TcMo5Ge6Si6 (#13) was studied in DFT-r2SCAN, where its density equals 7.72 g/cm³, its energy above competing phases equals 60 meV/atom, its cohesive energy equals 5.03 eV/atom and its states at Fermi level equals 0.22 per eV per atom.

α-PbO2-type MgF2 was studied in DFT-r2SCAN, where its density equals 3.22 g/cm³, its energy above competing phases equals 7 meV/atom and its cohesive energy equals 4.98 eV/atom. Measurements on MgF2 (P42/mnm) find a cohesive energy of 4.91 eV per atom (heats of formation). Measurements on MgF2 (sellaite, P42/mnm) find a density of 3.18 g/cm³.

NaInH4 (Cmcm) was studied in DFT-r2SCAN, where its density equals 2.63 g/cm³, its energy above competing phases equals 73 meV/atom and its cohesive energy equals 2.17 eV/atom.

Li3La3Ni2Ge (lithium lanthanum nickel germanide) (#189) was studied in DFT-r2SCAN, where its density equals 5.48 g/cm³, its energy above competing phases equals 69 meV/atom, its cohesive energy equals 3.61 eV/atom and its states at Fermi level equals 0.61 per eV per atom.

CaRb2SbO3F3 (#160) was studied in DFT-r2SCAN, where its density equals 4.56 g/cm³, its energy above competing phases equals 113 meV/atom and its cohesive energy equals 4.35 eV/atom.

Ni2MgBaLi3K5As4S4 (#2) was studied in DFT-r2SCAN, where its density equals 3.17 g/cm³, its energy above competing phases equals 53 meV/atom and its cohesive energy equals 3.35 eV/atom.

Within DFT-r2SCAN, fcc Ni is found to have a density of 9.26 g/cm³, an energy above competing phases of 0 meV/atom, a cohesive energy of 4.65 eV/atom and a states at Fermi level of 1.18 per eV per atom. As measured, Ni (Fm-3m) has a density of 8.8 g/cm³ and a cohesive energy of 4.44 eV per atom (extrapolated to 0 K).

CrPt4Ga2 (P2/m) was studied in DFT-r2SCAN, where its density equals 15.61 g/cm³, its energy above competing phases equals 73 meV/atom, its cohesive energy equals 5.07 eV/atom and its states at Fermi level equals 0.40 per eV per atom.

Within r²SCAN+rVV10, TlHo3As4O16 (#59) is found to have a density of 6.78 g/cm³ and an energy above competing phases of 17 meV/atom.

Within r²SCAN+rVV10, PbZn6In8Se20 (lead zinc indium selenide) (#82) is found to have a density of 5.53 g/cm³, an energy above competing phases of 39 meV/atom and a cohesive energy of 3.21 eV/atom.

Within DFT-r2SCAN, half-Heusler PbNiHf is found to have a density of 12.62 g/cm³, an energy above competing phases of -52 meV/atom and a cohesive energy of 5.01 eV/atom.

Within r²SCANh, ReW7CuSr23O48 (#1) is found to have a density of 6.12 g/cm³ and an energy above competing phases of 14 meV/atom.

PbAu2Ca6Cs2Sb3 (#99) was studied in r²SCAN+rVV10, where its density equals 5.32 g/cm³, its energy above competing phases equals 41 meV/atom, its cohesive energy equals 3.35 eV/atom and its states at Fermi level equals 0.10 per eV per atom.

intermetallic Ni5PtZn2 (#139) was studied in DFT-r2SCAN, where its density equals 10.90 g/cm³, its energy above competing phases equals 64 meV/atom, its cohesive energy equals 4.15 eV/atom and its states at Fermi level equals 0.62 per eV per atom.

Within DFT-r2SCAN, intermetallic NbRe2Al (#225) is found to have a density of 13.41 g/cm³, a cohesive energy of 6.50 eV/atom and a states at Fermi level of 0.731 per eV per atom.

Co12Ni17 (I-43m) was studied in DFT-r2SCAN, where its density equals 9.04 g/cm³, its energy above competing phases equals 82 meV/atom, its cohesive energy equals 4.62 eV/atom and its states at Fermi level equals 0.79 per eV per atom.